DFT results

bcc W(100) under a monolayer of hexagonal BN, surface unit cell of area 161 Å² by r²SCAN+rVV10 (remark: the bare face reconstructs in this cell) -> mean W-B nearest-neighbour distance for bonds between added atoms and the substrate 2.61 Å, mean W-N nearest-neighbour distance for bonds between added atoms and the substrate 2.34 Å